Computed values

1. heterobilayer with GaSe-structured AlTe on top of polar α-In$_2$Se$_3$, 1×1 on 1×1 cells, the polar layer strained to fit, as the polar layer's dipole switches from away from GaSe-type AlTe to toward it: HSE06 on r2SCAN+rVV10 geometries (remark: not checked against measurements) change in the mean electrostatic potential at GaSe-type AlTe's atoms relative to the polar layer's 1.233 V